Simulation summary

Ca₂Pd₆Be intermetallic (Fm-3m, No. 225) by DFT (r2SCAN) => B0 112 GPa
Ag2InGaTe2Se2 (C2) by a search for surface states (r2SCAN) (remark: may differ on a face or cut of like energy) => calculated surface Eg with a semi-local functional 0.64 eV
SrVO₃ (strontium vanadium oxide) (P4/mbm, No. 127) by r2SCAN+U => calculated energy band gap 0.2 eV
Gd15Cu16VO48 (R3) by hybrid DFT (HSE06) => average volume per atom 11 Å3/atom
perovskite LiEuH₃ by DFT (r2SCAN) => largest atom-resolved magnetic moment 6.76 Bohr magnetons, saturation magnetization 1.58 T, magnitude of the spin polarisation P at the Fermi energy 100 %, min(E_non-FM) − EFM 26 meV per magnetic atom
spinel ZnFe₂O₄(110) surface (Fd-3m, No. 227), on: cation by r2SCAN+U => NH₃ adsorption energy at a metal or metalloid cation site -1.66 eV
SrErAuTe3 (Cmcm), start: r²SCAN by G0W0 from r2SCAN (remark: 4f levels left out) => smallest direct energy gap from single-shot GW with r²SCAN orbitals and eigenvalues 1.87 eV, r2SCAN-based G0W0 direct–fundamental gap difference 0.21 eV
NaB₃ (sodium boride) (P4/mbm, No. 127), vanadium replacing Na by r2SCAN, against HSE06's band edges => defect donor level below the conduction band edge 0.88 eV, distance of the deepest charge transition level from the closer band edge 0.67 eV
Er₃CuAl₃Si₂ (erbium copper aluminum silicide) (P-62m, No. 189) by DFT (r2SCAN) => average volume per atom 19 Å3/atom
ZrTiAs (zirconium titanium arsenide) (I4/mmm, No. 139) by DFT (r2SCAN) => average volume per atom 18 Å3/atom
SrRuO₃ (strontium ruthenium oxide) (Pnma, No. 62), (010) facet by RPBE => RPBE-calculated hydrogen adsorption energy ΔE_H* -0.73 eV
Nb₃VS₆ (niobium vanadium sulfide) (P6₃22, No. 182) by DFT (r2SCAN) (remark: the magnetic order is undecided) => largest atom-resolved magnetic moment 1.80 Bohr magnetons, saturation magnetization 0.00 T, magnitude of the spin polarisation P at the Fermi energy 0.00 %, min(E_non-FM) − EFM -3 meV per magnetic atom
Na₂Ba₆Nb₂O₉(PO₄)₂ (P-3m1, No. 164) by DFT (r2SCAN) => energy of the self-trapped electron level below the conduction band edge 1.46 eV, self-trapping energy of the electron polaron 0.43 eV, energy level below the CBM of an electron self-trapped on Nb 1.46 eV
LaAg₂Al₂ intermetallic (P4/nmm, No. 129) by DFT (r2SCAN) => magnetization M 0.0 Bohr magnetons per atom
MnGa₄ intermetallic (Im-3m, No. 229) by DFT (r2SCAN) => B0 89 GPa
Pb₂SiSe₄ (P2₁/c, No. 14) by r2SCAN+rVV10 => ΔHf -0.6 eV atom⁻¹
KNaNdNbO5 (P4/nmm) by r2SCAN+rVV10 => average volume per atom 15 Å3/atom
high-pressure orthorhombic FeP₄ by r2SCAN+rVV10 (remark: no self-trapped carrier was found) => self-trapped hole (STH) binding energy 0.00 eV
La3YO6 (Ia-3) by r2SCAN, without spin-orbit coupling, over all directions => electron effective mass 0.69 mₑ
Cu₂GaBSe₄ (I-4, No. 82) by DFT (r2SCAN) => magnetization M 0.0 Bohr magnetons per atom
ilmenite-type CoTiO₃ by DFT (r2SCAN) => calculated energy band gap 1.4 eV; vs experiment: band gap 2.2 eV
RbCdGe (rubidium cadmium germanide) (P2₁/c, No. 14) by DFT (r2SCAN) => average volume per atom 30 Å3/atom
Ir₂Sn₃ intermetallic (P6₃/mmc, No. 194) by DFT (r2SCAN) => shear elastic modulus 54 GPa, E 145 GPa
Ti₆Al₂C (titanium aluminum carbide) (P-3m1, No. 164), (10-10) facet by the study of adsorption in HSE06 (starting from r2SCAN's structures) => HSE06-calculated hydrogen adsorption energy ΔE_H -1.28 eV